DFT results

With r2SCAN, we obtain for Ba2SrCaSe4 (space group P2/m) a density ρ of 4.591 g/cm³, an average nearest-neighbor distance of 3.136 Å, a cell length a of 7.805 Å, a lattice constant b of 4.508 Å, a c-axis length of 7.829 Å and a β angle of the conventional unit cell of 109.4 degrees.
Calculations on Ga3Zn3PdAg2Sr3 (space group #8) with r2SCAN yield a density ρ of 5.838 g/cm³, an average nearest-neighbor distance of 2.742 Å, a cell length a of 7.739 Å, a lattice constant b of 13.39 Å, a c-axis length of 6.017 Å and a β angle of the conventional unit cell of 115.4 degrees.